With MACE-MPA-0 (machine-learned potential), we obtain for Ti2Pd7 in C2/m, #12 a VRH shear modulus G of 51.89 GPa, a Hill Young's modulus EH of 139.4 GPa, a Hill-averaged Poisson ratio of 0.344, a longitudinal wave velocity of the polycrystalline aggregate of 4.758 km s⁻¹, a vt (polycrystal) of 2.322 km s⁻¹ and a Debye temperature from elastic wave velocities of 307.5 K. Calculations on HfTa4W5 in P4/mmm with r²SCAN (remark: doubtful: two programs disagree under PBEsol) yield a n(589 nm) of 2.568, an extinction coefficient at 589 nm of 2.640 and an extinction coefficient at 193 nm of 3.392. Calculations on TaCu2 in Immm with r²SCAN yield a lowest optical phonon frequency at Γ (imaginary shown as negative) of 115.0 cm⁻¹. Calculations on CuHg2GaSe3S in Cc, #9 with r²SCAN yield a theoretical band gap Eg of 0.0 eV. Calculations on RuPd3GeSi3 in R3, #146 with MACE-MPA-0 (machine-learned potential) yield a VRH shear modulus G of 49.18 GPa, a Hill Young's modulus EH of 127.3 GPa, an elastic modulus C11 of 169.5 GPa, an elastic modulus C12 of 67.15 GPa, an elastic modulus C13 of 66.82 GPa and an elastic modulus C33 of 189.7 GPa. Calculations on cubic Heusler Mn3Ga (+2% biaxial strain in the (111) plane) with GGA-PBEsol yield an average volume per atom of 12 Å³/atom. With PET-OMat-S (machine-learned potential), we obtain for Cu9AuSn2 in P4/mmm a lowest optical phonon frequency at Γ (imaginary shown as negative) of 57.17 cm⁻¹. Calculations on Pd2AuCuSn4 in P-31m, #162 with MACE-MPA-0 (machine-learned potential) yield an average volume per atom of 21 Å³/atom. With r²SCAN, we obtain for Ti2Ta3V3 in Immm, #71 (at 10 GPa) an average volume per atom of 15 Å³/atom. With r²SCAN, we obtain for Sr2IrRhZn4 in Amm2 a density of states N(E) averaged over approximately EF ± 0.2 eV of 0.482 states/eV per atom. Calculations on chalcopyrite MgSiP2 in I-42d with HSE yield an E_f of -0.5 eV/atom. Calculations on V2CoNi2Si4 in P3m1, #156 with LDA yield an E_f of -0.3 eV/atom. With SCAN, we obtain for Na2InH5 in P4/mmm, #123 an E_f of 0.0 eV/atom. With r²SCAN, we obtain for Ga3AlBAs5 in R3m, #160 (on the lattice of Ga3AlBP5) an avg. NN distance rNN of 2.254 Å and a mean first-shell distance at the As site of 2.293 Å. Calculations on BaCaSeTe in Cm, #8 with r²SCAN yield an electron effective mass of 0.39 mₑ. Calculations on CoOF in P41212, #92 (on the lattice of TiOF) with HSE yield a theoretical band gap Eg of 1.8 eV. Calculations on K3Na2AuO2Te in P-4m2 (+2% biaxial strain in the (001) plane) with r2SCAN+D4 yield a theoretical band gap Eg of 1.8 eV. Calculations on SrCa4Ag5 in P4/mmm (+1% biaxial strain in the (001) plane) with GGA-PBEsol yield a density of states N(E) averaged over approximately EF ± 0.2 eV of 0.688 states/eV per atom, an energy difference ΔE with respect to the unstrained lattice of 1.221 meV per atom and an avg. in-plane stress (+ = tension) of 0.779 GPa. With GGA-PBEsol, we obtain for Ga5P4Sb in R3m, #160 an average volume per atom of 22 Å³/atom. With r²SCAN, we obtain for HfPdNiGa in F-43m, #216 (on the lattice of TiPdNiGa) a compression modulus of 250 GPa. Calculations on BiSbO4 in Cmc21, #36 with r2SCANh yield a theoretical band gap Eg of 3.6 eV. Calculations on Cu2CoI4 in Fmm2 with MACE-MPA-0+D3(BJ) (machine-learned potential) yield an average volume per atom of 29 Å³/atom. Calculations on C16H24Cl4CuN2 in C2, #5 with N12 yield a magnetic moment of 0.0 μ_B/atom. Calculations on LaAl2Si2 in P-3m1, #164 with MS2 yield an average volume per atom of 21 Å³/atom.